With HSE06 (partly with r²SCAN force constants) + T-matrix and Boltzmann transport, we obtain for Zn on In's site in bixbyite In2O3 (space group Ia-3) (C2-symmetric In site, charge -1, no free-carrier scattering, 1e20 defects/cm³) (remark: the same calculation in r2SCAN missed its lab check on dopants that give free carriers; the defect's scattering is probably a little low) a mean phonon-defect scattering rate at 0.5 THz (force-constant perturbation only) of 0.013 ns⁻¹, a mean phonon-defect scattering rate at 1 THz (force-constant perturbation only) of 0.21 ns⁻¹, a mean phonon-defect scattering rate at 1.5 THz (force-constant perturbation only) of 1.2 ns⁻¹, a mean phonon-defect scattering rate at 2 THz (force-constant perturbation only) of 4.7 ns⁻¹, a mean phonon-defect scattering rate at 3 THz (force-constant perturbation only) of 44 ns⁻¹ and a mean phonon-defect scattering rate at 4 THz (force-constant perturbation only) of 56 ns⁻¹.

With ωB97M-V/SMD//B3LYP-D4, we obtain for the second transition state in the aqueous cleavage of the Si-O bond of Si(OH)2F-OSiH3 (a cluster model of SiO2) by HF with H3PO4 (3 further explicit waters, etchant at 1 mol/L, its parts already together, associative path; at this point: H transfer) a bond order (Wiberg) of the Si–O linkage to the departing fragment of 0.44, a charge of the central Si in Knizia's intrinsic atomic orbital scheme of 1.97 e and a q_IAO(leaving O) of -0.90 e.

Calculations on the gas-phase reaction Al(N(CH3)2)2(EtCp) → Al(N(CH3)2)(EtCp) + N(CH3)2 with a collision-limit estimate on ωB97M(2)//PBE0-D3(BJ) with Lindemann falloff (remark: not checked against measurements) yield an upper bound on the rate constant as log10(k/s⁻¹), 300 °C, 100 Pa N₂ of -12.2.

With DFT-PBEsol, we obtain for polar orthorhombic (Pca21) HfO2 with Mo on 6.25% of the cation sites and compensating vacancies on 3.12% of the cation sites (stress-free, one quasi-random Hf29Mo2O64 cell, uniform polarization reversal with the polar and spacer layers swapping roles) (remark: not checked against measurements; another path to the same state is lower) a polarization reversal barrier of 76.0 meV per formula unit.

With DFT (r2SCAN), we obtain for an In atom (bonded to 6 O; 2.85 Å from the defect) at interstitial H (charge -1; as a hydroxyl; nearest metals Ga at 2.6 Å, Zn at 2.6 Å, Zn at 2.8 Å, In at 2.9 Å and In at 3.1 Å) in amorphous InGaZnO4 (remark: not checked against measurements; a learned potential made the glass; metals trap two of the electrons, and in HSE06 such forms are almost never as stable as charge +1; without the cell's charged background, about 0.2 eV higher per unit of positive charge; with the core hole its sign may differ) an In 1s binding energy shift without final-state effects, relative to the In average in the defect-free film of -0.44 eV and an In 1s binding energy shift in the initial-state approximation, relative to the same atom without the defect of 0.03 eV.

With transition-state theory on rev-vdW-DF2//r²SCAN+rVV10, we obtain for (cyclopentadienyl)tris(dimethylamido)hafnium adsorbed on AlN(0001), with NH2 on three in four of the top Al atoms and NH3 on the rest (1.00 nm² cell, gas at 10 Pa) (remark: not checked against measurements; the polar slab has an unscreened field) a log10(equilibrium coverage) of the molecularly adsorbed species at 250 °C, as a fraction of sites and with reactions neglected of -9.7.

With LAK on r²SCAN geometries, we obtain for a Ga atom (bonded to 4 O; 2.87 Å from the defect) at interstitial H (charge +1; as a hydroxyl; nearest metals Ga at 2.4 Å, In at 2.4 Å, Zn at 2.5 Å, Ga at 2.6 Å and Ga at 2.9 Å) in a-InGaZnO (In:Ga:Zn = 2:3:1) (remark: such values missed their lab check; a learned potential made the glass) a C_Q (e²qQ/h) of ⁷¹Ga of -21.4 MHz.

Calculations on Hf(NEtMe)4 adsorbed on hydroxylated bixbyite Y2O3(111), with 3.1 bridging OH per nm² (coverage 0.52 per nm², reacted: HfC12H33N4 (with H from the surface, on O and Y)) with RPBE-D3//r²SCAN+rVV10 (remark: not checked against measurements; other products may be lower) yield a reactive chemisorption energy, gas-phase reference (negative = exothermic) of -1.94 eV.

Calculations on pyridine adsorbed on amorphous HfO2 with 6.7 F per nm² (molecularly adsorbed at 0.84 per nm²) with HSE06-D3//r²SCAN+rVV10 (remark: not checked against measurements; one small patch, and a learned potential made the glass; the surface is metastable, as it has a lower form) yield an E_slab+ads − E_slab − E_ads,free of -1.79 eV.

Calculations on the clean Ir(100) surface after uptake of 6.8 H atoms/nm² (1.18 nm² supercell) with RPBE//r²SCAN+rVV10 (remark: r2SCAN+rVV10 missed its lab check on level shifts) yield an electron work function of 5.37 eV and a ΔΦ relative to the unmodified surface of -0.03 eV.

Calculations on aqueous [Fe(CN)3(H2O)3]⁻ (octahedral, quintet, ligand bound by 3 C; ligand, in any protonation state: cyanide) with B3LYP-D4/C-PCM with 12 explicit outer waters (remark: a species may have a lower form) yield a ⟨r(Fe–C_lig)⟩ of 2.185 Å, a mean iron–oxygen distance for inner-sphere water ligands of 2.247 Å, a number of solute–outer water hydrogen bonds with the solute as donor of 6 and a count of accepted hydrogen bonds from outer-sphere water of 5.

With HSE06-D3(BJ)//r²SCAN+rVV10, we obtain for the reaction [C4H9O3P]H* + MoO2Cl2 → [C4H9O3P]MoO2Cl* + HCl at a full inhibitor layer of butylphosphonic acid (bound by BuPO3H2 + OH* → PC4H10O3* + H2O; 3.4 per nm²), less one molecule per cell, on amorphous SiO₂ surface with an OH density of 4.1 nm⁻² (surface cell area 1.45 nm²) (remark: not checked against measurements; a chelated product may be lower; one patch of a glass that a learned potential made; the slab has a lower form) a reaction energy with the products still adsorbed, referenced to the separated reactants of -0.78 eV and a ΔE_rxn (separated reactants → separated products) of -0.30 eV.